DFT results

Rb2Ba2BiSb (space group P-4m2) | DFT-HSE06 (remark: without LO-TO splitting) | highest Γ-point phonon frequency 109 cm^-1
Mg2CuIn (space group Cmmm) | r2SCAN+rVV10 | mean density of states in a window of roughly ±0.2 eV centred on EF 0.270 states/eV per atom | avg. Fermi velocity vF 10.54 10⁵ m/s
TaNb2Mo3 (space group P4/mmm) | LDA+SOC (remark: doubtful: it includes the strain energy of another functional's geometry) | ΔHf -0.1 eV per atom
KZn2Cd2As3 (space group R-3m) | DFT-PBEsol (remark: without LO-TO splitting) | highest Γ-point phonon frequency 209 cm^-1
BeMn2O8 (space group P-3m1) | r2SCAN+D3(BJ) | electron effective mass 2.63 mₑ
AlNbO4 (space group F-43m) | evGW@r2SCAN | computed VBM–CBM gap 8.2 eV
LaNi2PN (space group Cmcm) | DFT-HSE06 | volume per atom 14 A^3/atom
AgNaSn2Br6 (space group R3) | DFT-PBEsol | reciprocal of the direction-averaged inverse hole effective mass 0.756 mₑ | polycrystalline shear modulus in the Voigt-Reuss-Hill approximation 3.88 GPa | Young's modulus (Voigt–Reuss–Hill average) 10.99 GPa | elastic modulus C11 25.28 GPa | elastic modulus C12 20.07 GPa